Formula & Symmetry & System & Theory & Result \\
\hline
Zr$_{2}$GaN & R$\bar{3}$m & - & PBEsol+SOC & DOS within ~0.2 eV of E$_{F}$ 0.393 states/eV per atom \\
CrRh & Pmma & at a pressure of 2 GPa & r2SCAN & DOS within ~0.2 eV of E$_{F}$ 0.996 states/eV per atom; average Fermi velocity 3.601 10⁵ m/s \\
YWO$_{4}$ & Cmmm & ε$_{biax}$ = -3% in the (001) plane & PBEsol & DOS within ~0.2 eV of E$_{F}$ 0.389 states/eV per atom; energy difference ΔE with respect to the unstrained lattice 20.52 meV per atom; average in-plane normal stress (+ tensile, − compressive) -9.144 GPa \\
β-MoB2 & R-3m & at 5 GPa & optB86b-vdW & DOS within ~0.2 eV of E$_{F}$ 0.311 states/eV per atom \\
Zr$_{2}$Sn & I4/mcm & - & optB86b-vdW & DOS within ~0.2 eV of E$_{F}$ 0.540 states/eV per atom \\
WMoRuPt & Pmmm & - & HSE06 & DOS within ~0.2 eV of E$_{F}$ 0.391 states/eV per atom; average Fermi velocity 8.000 10⁵ m/s \\
VW$_{2}$C$_{2}$N & Amm2 & - & PBEsol & DOS within ~0.2 eV of E$_{F}$ 0.143 states/eV per atom; Hill shear modulus 279.6 GPa; VRH-averaged elastic modulus E 674.2 GPa; Drude ħω_p (rms average over x, y and z) 2.320 eV; bulk resistivity × MFP, directional mean 37.00 10⁻¹⁶ Ω m²; Poisson's ratio (Hill) 0.206 \\
Mg$_{3}$Co$_{2}$Cu & Cmmm & - & LDA & DOS within ~0.2 eV of E$_{F}$ 0.735 states/eV per atom \\
In$_{4}$AsP$_{3}$ & Pm$\bar{3}$m & uniaxial [110] strain of -2% & LDA & DOS within ~0.2 eV of E$_{F}$ 0.567 states/eV per atom \\
SrCuZn & P4/nmm & - & optB88-vdW & DOS within ~0.2 eV of E$_{F}$ 0.579 states/eV per atom \\
VTi$_{3}$C$_{4}$ & I4/mmm & - & r2SCAN & DOS within ~0.2 eV of E$_{F}$ 0.300 states/eV per atom \\
L10 VPt & - & - & WC & DOS within ~0.2 eV of E$_{F}$ 0.673 states/eV per atom; average Fermi velocity 4.706 10⁵ m/s \\
La$_{3}$YO & Pm$\bar{3}$m & - & AM05+SOC & DOS within ~0.2 eV of E$_{F}$ 0.890 states/eV per atom \\
CaZnGa & P63/mmc & - & r2SCAN & DOS within ~0.2 eV of E$_{F}$ 0.409 states/eV per atom; Drude ħω_p (rms average over x, y and z) 5.598 eV; basal-plane Drude plasma energy ħω_p 4.551 eV; Drude plasma frequency for light polarized along c 7.251 eV; bulk resistivity × MFP, directional mean 13.11 10⁻¹⁶ Ω m²; resistivity–mean free path product in the basal plane 18.30 10⁻¹⁶ Ω m² \\
In2PdNi & P4/mmm & +4.5% shear strain between [001] and [100] & HSE06 & DOS within ~0.2 eV of E$_{F}$ 0.319 states/eV per atom; average Fermi velocity 9.570 10⁵ m/s; energy difference ΔE with respect to the unstrained lattice 6.181 meV per atom; τ$_{shear}$ 2.570 GPa \\
NbMo$_{2}$Se$_{2}$Te$_{4}$ & P3m1 & ε$_{biax}$ = -4.5% in the (0001) plane & optB88-vdW & DOS within ~0.2 eV of E$_{F}$ 0.395 states/eV per atom \\
Ca$_{4}$Pt & Pm$\bar{3}$m & fixed Ca$_{4}$Ni cell & SCAN+rVV10 & DOS within ~0.2 eV of E$_{F}$ 0.618 states/eV per atom \\
orthorhombic ruthenium diboride & - & - & HSE12 & DOS within ~0.2 eV of E$_{F}$ 0.105 states/eV per atom \\
ReB & Pnma & - & optB88-vdW & DOS within ~0.2 eV of E$_{F}$ 0.503 states/eV per atom \\
CuPtAl2 & Cmmm & - & r2SCAN+SOC & DOS within ~0.2 eV of E$_{F}$ 0.241 states/eV per atom \\
tetragonal germanium monophosphide & - & - & PBEsol & DOS within ~0.2 eV of E$_{F}$ 0.201 states/eV per atom; average Fermi velocity 15.02 10⁵ m/s; Drude ħω_p (rms average over x, y and z) 8.223 eV; basal-plane Drude plasma energy ħω_p 9.791 eV; Drude plasma frequency for light polarized along c 3.331 eV; bulk resistivity × MFP, directional mean 10.94 10⁻¹⁶ Ω m² \\
Zr$_{2}$NiAu & P4mm & - & revTPSS & DOS within ~0.2 eV of E$_{F}$ 0.679 states/eV per atom; average Fermi velocity 3.712 10⁵ m/s \\
SrCa3Ge4 & Cm & +2% uniaxial strain along [100] & PBEsol & DOS within ~0.2 eV of E$_{F}$ 0.436 states/eV per atom; energy difference ΔE with respect to the unstrained lattice 2.666 meV per atom; applied uniaxial stress (σ > 0 for tension) 1.599 GPa \\
W$_{3}$Te & Pm$\bar{3}$n & - & HSE06 & DOS within ~0.2 eV of E$_{F}$ 0.489 states/eV per atom \\